DFT results

single gas-phase pair of neutral He and Zr atoms, lowest electronic state found, relative to the separate atoms
functional: scalar-relativistic PBE0
remark: not checked against measurements
interatomic potential energy U(r) at r = 0.07 Å: 9536.6 eV
interatomic potential energy U(r) at r = 0.1 Å: 5579.1 eV
interatomic potential energy U(r) at r = 0.125 Å: 3869.5 eV
interatomic potential energy U(r) at r = 0.15 Å: 2804.9 eV
interatomic potential energy U(r) at r = 0.2 Å: 1626.2 eV
interatomic potential energy U(r) at r = 0.25 Å: 1046.9 eV

single gas-phase pair of neutral He and Ca atoms, lowest electronic state found, relative to the separate atoms
functional: scalar-relativistic ωB97M-V
remark: not checked against measurements
interatomic potential energy U(r) at r = 2 Å: 0.796 eV
interatomic potential energy U(r) at r = 2.2 Å: 0.562 eV
interatomic potential energy U(r) at r = 2.4 Å: 0.409 eV
interatomic potential energy U(r) at r = 2.6 Å: 0.294 eV
interatomic potential energy U(r) at r = 2.8 Å: 0.206 eV
interatomic potential energy U(r) at r = 3 Å: 0.140 eV

single gas-phase pair of neutral N and Ar atoms, lowest electronic state found, relative to the separate atoms
functional: scalar-relativistic Hartree-Fock
remark: not checked against measurements
interatomic potential energy U(r) at r = 0.1 Å: 9435.1 eV
interatomic potential energy U(r) at r = 0.125 Å: 6637.8 eV
interatomic potential energy U(r) at r = 0.15 Å: 4916.7 eV
interatomic potential energy U(r) at r = 0.2 Å: 2947.6 eV
interatomic potential energy U(r) at r = 0.25 Å: 1877.5 eV
interatomic potential energy U(r) at r = 0.3 Å: 1248.1 eV

single gas-phase pair of neutral Ga and Ag atoms, lowest electronic state found, relative to the separate atoms
functional: scalar-relativistic LDA
remark: not checked against measurements
interatomic potential energy U(r) at r = 2.2 Å: -2.488 eV

single gas-phase pair of neutral Ca and Mn atoms, lowest electronic state found, relative to the separate atoms
functional: scalar-relativistic r2SCAN
remark: not checked against measurements
interatomic potential energy U(r) at r = 1.1 Å: 41.03 eV
interatomic potential energy U(r) at r = 1.2 Å: 25.94 eV
interatomic potential energy U(r) at r = 1.3 Å: 16.35 eV
interatomic potential energy U(r) at r = 1.4 Å: 10.44 eV
interatomic potential energy U(r) at r = 1.5 Å: 6.606 eV
interatomic potential energy U(r) at r = 1.6 Å: 4.207 eV

an isolated pair of neutral Ca and Zn atoms, lowest electronic state found, relative to the separate atoms
functional: scalar-relativistic CCSD(T)
remark: not checked against measurements
interatomic potential energy U(r) at r = 1.2 Å: 40.33 eV
interatomic potential energy U(r) at r = 1.8 Å: 6.711 eV
interatomic potential energy U(r) at r = 2 Å: 4.163 eV
interatomic potential energy U(r) at r = 2.2 Å: 2.608 eV
interatomic potential energy U(r) at r = 2.4 Å: 1.500 eV
interatomic potential energy U(r) at r = 2.6 Å: 0.830 eV

single gas-phase pair of neutral Ca and Rb atoms, lowest electronic state found, relative to the separate atoms
functional: scalar-relativistic r2SCAN
remark: not checked against measurements
interatomic potential energy U(r) at r = 3.25 Å: 0.373 eV
interatomic potential energy U(r) at r = 3.5 Å: 0.090 eV
interatomic potential energy U(r) at r = 3.75 Å: -0.108 eV

single gas-phase pair of neutral Be and Fe atoms, lowest electronic state found, relative to the separate atoms
functional: scalar-relativistic LDA
remark: not checked against measurements
interatomic potential energy U(r) at r = 0.1 Å: 7552.4 eV
interatomic potential energy U(r) at r = 0.125 Å: 5288.1 eV
interatomic potential energy U(r) at r = 0.15 Å: 3880.8 eV
interatomic potential energy U(r) at r = 0.2 Å: 2255.9 eV
interatomic potential energy U(r) at r = 0.25 Å: 1393.8 eV
interatomic potential energy U(r) at r = 0.3 Å: 904.4 eV

single gas-phase pair of neutral Sb and Hg atoms, lowest electronic state found, relative to the separate atoms
functional: scalar-relativistic PBE0
remark: not checked against measurements
interatomic potential energy U(r) at r = 0.4 Å: 8788.9 eV
interatomic potential energy U(r) at r = 0.45 Å: 6145.8 eV
interatomic potential energy U(r) at r = 0.5 Å: 4453.1 eV
interatomic potential energy U(r) at r = 0.6 Å: 2505.1 eV
interatomic potential energy U(r) at r = 0.7 Å: 1452.8 eV
interatomic potential energy U(r) at r = 0.8 Å: 869.9 eV

an isolated pair of neutral Ru atoms, lowest electronic state found, relative to the separate atoms
functional: scalar-relativistic CCSD(T)
remark: not checked against measurements; less sure, as one determinant describes the pair poorly
interatomic potential energy U(r) at r = 0.45 Å: 3812.2 eV
interatomic potential energy U(r) at r = 1.3 Å: 36.01 eV
interatomic potential energy U(r) at r = 1.4 Å: 18.98 eV

single gas-phase pair of neutral Al and Pd atoms, lowest electronic state found, relative to the separate atoms
functional: scalar-relativistic LDA
remark: not checked against measurements
interatomic potential energy U(r) at r = 1.8 Å: -2.212 eV
interatomic potential energy U(r) at r = 2 Å: -3.562 eV

single gas-phase pair of neutral Ga and I atoms, lowest electronic state found, relative to the separate atoms
functional: scalar-relativistic PBE0
remark: not checked against measurements
interatomic potential energy U(r) at r = 0.3 Å: 9836.5 eV
interatomic potential energy U(r) at r = 0.35 Å: 6634.8 eV
interatomic potential energy U(r) at r = 0.4 Å: 4679.3 eV
interatomic potential energy U(r) at r = 0.45 Å: 3297.3 eV
interatomic potential energy U(r) at r = 0.5 Å: 2365.0 eV
interatomic potential energy U(r) at r = 0.6 Å: 1317.0 eV

single gas-phase pair of neutral Ar and Se atoms, lowest electronic state found, relative to the separate atoms
functional: scalar-relativistic Hartree-Fock
remark: not checked against measurements
interatomic potential energy U(r) at r = 1.8 Å: 5.778 eV
interatomic potential energy U(r) at r = 2 Å: 3.554 eV
interatomic potential energy U(r) at r = 2.2 Å: 2.633 eV
interatomic potential energy U(r) at r = 2.4 Å: 1.587 eV
interatomic potential energy U(r) at r = 2.6 Å: 0.885 eV
interatomic potential energy U(r) at r = 2.8 Å: 0.488 eV

single gas-phase pair of neutral Kr and Hf atoms, lowest electronic state found, relative to the separate atoms
functional: scalar-relativistic LDA
remark: not checked against measurements; lacks spin-orbit coupling, which matters here
interatomic potential energy U(r) at r = 1.8 Å: 8.697 eV
interatomic potential energy U(r) at r = 2 Å: 3.843 eV
interatomic potential energy U(r) at r = 2.2 Å: 1.611 eV
interatomic potential energy U(r) at r = 2.4 Å: 0.592 eV
interatomic potential energy U(r) at r = 2.6 Å: 0.165 eV
interatomic potential energy U(r) at r = 2.8 Å: -0.003 eV

single gas-phase pair of neutral K and Ti atoms, lowest electronic state found, relative to the separate atoms
functional: scalar-relativistic ωB97M-V
remark: not checked against measurements
interatomic potential energy U(r) at r = 0.5 Å: 887.9 eV
interatomic potential energy U(r) at r = 0.6 Å: 531.7 eV
interatomic potential energy U(r) at r = 0.7 Å: 324.7 eV
interatomic potential energy U(r) at r = 0.8 Å: 196.7 eV
interatomic potential energy U(r) at r = 0.9 Å: 124.2 eV
interatomic potential energy U(r) at r = 1 Å: 84.01 eV

single gas-phase pair of neutral La and W atoms, lowest electronic state found, relative to the separate atoms
functional: scalar-relativistic MP2
remark: not checked against measurements
interatomic potential energy U(r) at r = 0.4 Å: 8758.2 eV
interatomic potential energy U(r) at r = 0.7 Å: 1364.2 eV
interatomic potential energy U(r) at r = 0.8 Å: 805.0 eV